First-principles data

With DD-PBE0 on HSE06 geometries, we obtain for a silver substitutional on gallium (AgGa) in monoclinic gallium sesquioxide (charge -1, spin 1/2, on the Ga site with 6 O at a mean 2.00 Å, about C1 symmetry, nucleus: O with 3 Ga at 1.85 to 2.04 Å and 1 Ag at 2.25 Å, 2.25 Å from the atom with the most spin) an isotropic hyperfine parameter a for ¹⁷O of -38.6 MHz, an axial component of the ¹⁷O hyperfine tensor, (A∥ − A_iso)/2 of -13.4 MHz, a nuclear quadrupole coupling constant of ¹⁷O of -2.80 MHz and a site spin magnetisation (Voronoi-cell integration) of 0.075 electrons.

Calculations on Zn on Y's site in cubic Y2O3 (Ia-3) (charge -2, spin 1/2, on the Y site with 6 O at a mean 2.28 Å, about C1 symmetry, nucleus: O with 4 Y at 2.22 to 2.29 Å, 3.67 Å from the atom with the most spin) with DFT-HSE06 (remark: this charge is never the stable one) yield an isotropic hyperfine parameter a for ¹⁷O of -16.8 MHz, an axial component of the ¹⁷O hyperfine tensor, (A∥ − A_iso)/2 of -3.80 MHz, a nuclear quadrupole coupling constant of ¹⁷O of -0.90 MHz, a ηQ of 0.75, a site spin magnetisation (Voronoi-cell integration) of 0.057 electrons and an atomic s spin population ρs (PAW sphere) of 0.002 electrons.

With DD-PBE0 on HSE06 geometries, we obtain for a defect pair of a phosphorus substitutional on silicon and a lanthanum substitutional on hafnium (PSi–LaHf) in hafnon (hafnium(IV) silicate) (charge -1, spin 1/2, about C1 symmetry, nucleus: O with 1 Si at 1.63 Å and 2 Hf at 2.11 to 2.26 Å, 3.21 Å from the atom with the most spin) (remark: this charge is never the stable one) an isotropic hyperfine parameter a for ¹⁷O of -12.8 MHz, an axial component of the ¹⁷O hyperfine tensor, (A∥ − A_iso)/2 of -2.15 MHz, a nuclear quadrupole coupling constant of ¹⁷O of -2.79 MHz and a site spin magnetisation (Voronoi-cell integration) of 0.026 electrons.

Calculations on an oxygen divacancy (VO–VO) in zirconium(IV) silicate (#141) (charge -1, spin 1/2, about C2 symmetry, nucleus: O with 1 Si at 1.62 Å and 2 Zr at 2.13 to 2.26 Å, 3.96 Å from the atom with the most spin, mean of 2 alike) with DD-PBE0 on HSE06 geometries (remark: this charge is never the stable one) yield an isotropic hyperfine parameter a for ¹⁷O of -6.25 MHz, an axial component of the ¹⁷O hyperfine tensor, (A∥ − A_iso)/2 of -1.04 MHz and a site spin magnetisation (Voronoi-cell integration) of 0.016 electrons.

Calculations on a ruthenium substitutional on zirconium (RuZr) in baddeleyite (zirconium(IV) oxide) (charge 0, spin 1, about C1 symmetry, nucleus: O with 3 Zr at 2.07 to 2.15 Å, 2.8 Å from the atom with the most spin) with r2SCAN on HSE06 geometries (remark: in a test radical the isotropic part was over 25% off the all-electron value) yield an isotropic hyperfine parameter a for ¹⁷O of -6.38 MHz and an axial component of the ¹⁷O hyperfine tensor, (A∥ − A_iso)/2 of -2.40 MHz.

With DFT-HSE06, we obtain for vanadium (V, which isn't a vacancy) on La's site in hexagonal La2O3 (P-3m1) (charge +1, spin 1/2, about Cs symmetry, nucleus: O with 1 V at 1.77 Å and 3 La at 2.61 to 2.72 Å, 1.77 Å from the atom with the most spin, mean of 2 alike) an isotropic hyperfine parameter a for ¹⁷O of 4.43 MHz, an axial component of the ¹⁷O hyperfine tensor, (A∥ − A_iso)/2 of -2.76 MHz, a nuclear quadrupole coupling constant of ¹⁷O of 0.91 MHz, a ηQ of 0.63, a site spin magnetisation (Voronoi-cell integration) of -0.016 electrons and an atomic s spin population ρs (PAW sphere) of -0.001 electrons.

With PBEsol on HSE06 geometries, we obtain for a defect pair of a gallium substitutional on titanium and a gallium substitutional on titanium (GaTi–GaTi) in rutile titanium(IV) oxide (#136) (charge -1, spin 1/2, about C2 symmetry, nucleus: O with 2 Ga at 2.04 Å and 1 Ti at 2.16 Å, with the most spin) (remark: this charge is never the stable one) an isotropic hyperfine parameter a for ¹⁷O of -21.5 MHz, an axial component of the ¹⁷O hyperfine tensor, (A∥ − A_iso)/2 of -77.8 MHz, a nuclear quadrupole coupling constant of ¹⁷O of -5.59 MHz and a site spin magnetisation (Voronoi-cell integration) of 0.540 electrons.

With DFT-HSE06, we obtain for a defect pair of a hydrogen interstitial and a magnesium substitutional on hafnium (H_i–Mg_Hf) in o-hafnium(IV) oxide (#29) (charge 0, spin 1/2, about C1 symmetry, nucleus: O with 2 Hf at 2.00 to 2.09 Å and 1 Mg at 2.13 Å, 2.64 Å from the atom with the most spin) (remark: this charge is never the stable one; the electron may be partly the host's own) an isotropic hyperfine parameter a for ¹⁷O of -8.53 MHz, an axial component of the ¹⁷O hyperfine tensor, (A∥ − A_iso)/2 of -7.92 MHz, a nuclear quadrupole coupling constant of ¹⁷O of -1.08 MHz, a ηQ of 0.78, a site spin magnetisation (Voronoi-cell integration) of 0.044 electrons and an atomic s spin population ρs (PAW sphere) of 0.001 electrons.

Calculations on a defect pair of a silicon substitutional on hafnium and an aluminum substitutional on hafnium (SiHf–AlHf) in hafnium zirconate (#7) (polar orthorhombic phase, Hf and Zr in alternate (001) planes, charge 0, spin 1/2, about C1 symmetry, nucleus: O with 1 Al at 1.83 Å and 1 Zr at 2.15 Å, with the most spin) with r2SCAN on HSE06 geometries (remark: a lower, rearranged state exists; in a test radical the isotropic part was over 25% off the all-electron value) yield an isotropic hyperfine parameter a for ¹⁷O of -86.4 MHz and an axial component of the ¹⁷O hyperfine tensor, (A∥ − A_iso)/2 of -104 MHz.

Calculations on a defect pair of an yttrium substitutional on aluminum and a carbon substitutional on oxygen (YAl–CO) in α-aluminum(III) oxide (#167) (charge 0, spin 1, about C1 symmetry, nucleus: O with 4 Al at 1.85 to 1.97 Å, 2.65 Å from the atom with the most spin) with DFT-HSE06 yield an isotropic hyperfine parameter a for ¹⁷O of -15.4 MHz, an axial component of the ¹⁷O hyperfine tensor, (A∥ − A_iso)/2 of -3.75 MHz, a nuclear quadrupole coupling constant of ¹⁷O of 2.17 MHz, a ηQ of 0.44, a site spin magnetisation (Voronoi-cell integration) of 0.047 electrons and an atomic s spin population ρs (PAW sphere) of 0.004 electrons.

Calculations on an iridium substitutional on zinc (IrZn) in wurtzite zinc monoxide (charge +1, spin 1, about Cs symmetry, nucleus: O with 4 Zn at 1.96 to 1.97 Å, 5.11 Å from the atom with the most spin, mean of 2 alike) with DFT-HSE06 yield an isotropic hyperfine parameter a for ¹⁷O of -2.60 MHz, an axial component of the ¹⁷O hyperfine tensor, (A∥ − A_iso)/2 of -0.45 MHz, a nuclear quadrupole coupling constant of ¹⁷O of -0.17 MHz, a ηQ of 0.88, a site spin magnetisation (Voronoi-cell integration) of 0.005 electrons and an atomic s spin population ρs (PAW sphere) of 0.001 electrons.

With r2SCAN on HSE06 geometries, we obtain for Na on Mg's site next to a vacancy of Mg in MgO (Fm-3m) (charge +1, spin 2, about C2v symmetry, nucleus: O with 5 Mg at 2.12 to 2.23 Å, 2.91 Å from the atom with the most spin, mean of 2 alike) (remark: in a test radical the isotropic part was over 25% off the all-electron value) an isotropic hyperfine parameter a for ¹⁷O of -18.9 MHz and an axial component of the ¹⁷O hyperfine tensor, (A∥ − A_iso)/2 of -21.8 MHz.

Calculations on a defect pair of a hydrogen interstitial and a nitrogen substitutional on oxygen (H_i–N_O) in alpha-quartz germanium(IV) oxide (charge +1, spin 1/2, about C1 symmetry, nucleus: O with 2 Ge at 1.74 to 1.75 Å, 3.28 Å from the atom with the most spin) with PBEsol on HSE06 geometries yield an isotropic hyperfine parameter a for ¹⁷O of -1.56 MHz, an axial component of the ¹⁷O hyperfine tensor, (A∥ − A_iso)/2 of -1.83 MHz, a nuclear quadrupole coupling constant of ¹⁷O of -7.15 MHz and a site spin magnetisation (Voronoi-cell integration) of 0.010 electrons.

Calculations on a defect pair of a potassium interstitial and a gallium substitutional on silicon (K_i–Ga_Si) in α-quartz silicon(IV) oxide (#154) (charge +1, spin 1/2, about C1 symmetry, nucleus: O with 1 Si at 1.62 Å, 1 Ga at 1.81 Å and 1 K at 2.77 Å, 2.47 Å from the atom with the most spin) with r2SCAN on HSE06 geometries (remark: HSE06, which gave the structure, may spread the hole too far; in a test radical the isotropic part was over 25% off the all-electron value) yield an isotropic hyperfine parameter a for ¹⁷O of -35.8 MHz and an axial component of the ¹⁷O hyperfine tensor, (A∥ − A_iso)/2 of -41.2 MHz.

With DFT-HSE06, we obtain for a nitrogen substitutional on oxygen (NO) in bixbyite diindium trioxide (charge +2, spin 1/2, about C1 symmetry, nucleus: O with 4 In at 2.09 to 2.29 Å, 3.23 Å from the atom with the most spin) an isotropic hyperfine parameter a for ¹⁷O of -7.20 MHz, an axial component of the ¹⁷O hyperfine tensor, (A∥ − A_iso)/2 of -4.53 MHz, a nuclear quadrupole coupling constant of ¹⁷O of -1.45 MHz, a ηQ of 0.61, a site spin magnetisation (Voronoi-cell integration) of 0.025 electrons and an atomic s spin population ρs (PAW sphere) of 0.001 electrons.

Calculations on a rhenium substitutional on titanium (ReTi) in antiferrodistortive strontium titanium trioxide (charge +2, spin 1/2, about C1 symmetry, nucleus: O with 1 Re at 1.91 Å, 1 Ti at 2.09 Å and 2 Sr at 2.73 Å, 1.91 Å from the atom with the most spin, mean of 2 alike) with DFT-HSE06 (remark: some of the distortion may be the host's own) yield an isotropic hyperfine parameter a for ¹⁷O of -4.26 MHz, an axial component of the ¹⁷O hyperfine tensor, (A∥ − A_iso)/2 of -13.5 MHz, a nuclear quadrupole coupling constant of ¹⁷O of -2.88 MHz, a ηQ of 0.82, a site spin magnetisation (Voronoi-cell integration) of 0.083 electrons and an atomic s spin population ρs (PAW sphere) of 0.001 electrons.